Simulation summary

* monoclinic hafnium(IV) oxide (P21/c), barium–tungsten defect pair (Ba_Hf–W_Hf), charge -1, spin 1/2, about C1 symmetry, nucleus: O with 1 W at 2.11 Å and 3 Hf at 2.17 to 2.36 Å, 2.11 Å from the atom with the most spin: r²SCAN on HSE06 geometries (remark: in a test radical the isotropic part was over 25% off the all-electron value) isotropic part of the ¹⁷O hyperfine tensor -6.89 MHz, ¹⁷O anisotropic hfi parameter (A∥ − a)/2 -6.86 MHz